## unsupported (111) nanosheet comprising 5 cationic layers of m-HfO2 (P21/c), NH-for-O exchange at a coverage of 2 per 49 Å² on each surface
LDA on r2SCAN+rVV10 geometries results
remark: not checked against measurements; sensitive to the arrangement of H
size of the vacuum-level shift from one face to the other: 0.00 eV

## freestanding (001)-oriented tetragonal ZrO2 (P42/nmc) thin film with a thickness of 4 cation layers, H2O adsorbed on both surfaces at 2 per 26 Å² each, indexed to lattice parameters 3.6, 3.6 and 5.2 Å
PBEsol on r2SCAN+rVV10 geometries results
remark: not checked against measurements; the film left that phase as it relaxed, and what it became depends on the search; sensitive to the arrangement of H
size of the vacuum-level shift from one face to the other: 0.01 eV

## unsupported (111) nanosheet comprising 5 cationic layers of m-Hf0.5Zr0.5O2 (P21/c), alternating Hf and Zr planes, 2 H2O adsorbed per 49 Å² cell on each surface
r2SCAN+rVV10 results
remark: not checked against measurements; sensitive to the arrangement of H
size of the vacuum-level shift from one face to the other: 0.04 eV
IP − IP_bare (each from the bulk valence band edge and averaged over both faces): -0.42 eV